At the r2SCAN+rVV10 level, BiOS in P2$_1$/m shows a net magnetic moment μ of 0.0 μB per atom.
At the r2SCAN+U level, Fe$_6$InO$_{18}$Rh$_5$ in P$\bar{3}$1m shows an energy gain of the lowest magnetic state found (collinear or noncollinear) over the trial's own order of 19.1 meV per magnetic atom, an energy gain of noncollinear order at fixed geometry of 21.6 meV per magnetic atom, an angle between the nearest non-collinear spins of 120 degrees, an E(lowest collinear) − E(noncollinear) of 19.1 meV per magnetic atom, a noncoplanar energy gain ΔE vs. the lowest collinear or coplanar spin arrangement of 0.0 meV per magnetic atom and a ΔE = E(FM) − E(lowest order, noncollinear included) of 267 meV per magnetic atom.
At the r2SCAN+U level, MoO$_3$Y in R3c shows a ΔE$_f$ of -2.9 eV per atom.
At the r²SCAN level, VFe4Co in P4/mmm shows a mean atomic volume of 12 Å³/atom.